Calculated properties

[HSE06 hybrid DFT] w-AlN, S on the N site neighboring a N vacancy defect (SN–VN), charge +1, spin 1/2, about C1 symmetry, nucleus: Al with 3 N at 1.87 to 1.89 Å, 3.12 Å from the atom with the most spin (remark: the isotropic part lacks core polarization): isotropic ²⁷Al HFCC = 158 MHz, ²⁷Al anisotropic hyperfine constant b (A∥ = a + 2b) = 13.5 MHz
[DD-PBE0 on HSE06 geometries] theta-Al2O3 (space group C2/m), vacancy of Al next to interstitial H, charge 0, spin 1, on the Al site with 4 O at a mean 1.77 Å, about C1 symmetry, nucleus: Al with 6 O at 1.85 to 2.02 Å, 1.9 Å from the atom with the most spin, mean of 2 alike (remark: the isotropic part lacks core polarization): isotropic ²⁷Al HFCC = -12.1 MHz, ²⁷Al anisotropic hyperfine constant b (A∥ = a + 2b) = 0.58 MHz
[HSE06 hybrid DFT] diamond cubic Si (space group Fd-3m), substitutional Al dopant neighboring a substitutional Se dopant (AlSi–SeSi), charge 0, spin 1/2, about C3v symmetry, nucleus: Al with 3 Si at 2.41 Å and 1 Se at 2.55 Å, part of the defect, 4.04 Å from the atom with the most spin (remark: probably depends on the cell's size; the isotropic part lacks core polarization): isotropic ²⁷Al HFCC = 1.80 MHz, ²⁷Al anisotropic hyperfine constant b (A∥ = a + 2b) = 1.99 MHz
[r²SCAN on HSE06 geometries] zircon-type HfSiO4, Al on the Si site neighboring Al on the Si site (AlSi–AlSi), charge -1, spin 1/2, about Cs symmetry, nucleus: Al with 4 O at 1.72 to 1.73 Å, part of the defect, 3.29 Å from the atom with the most spin (remark: this charge is never the stable one; the isotropic part lacks core polarization): isotropic ²⁷Al HFCC = -6.17 MHz, ²⁷Al anisotropic hyperfine constant b (A∥ = a + 2b) = 0.35 MHz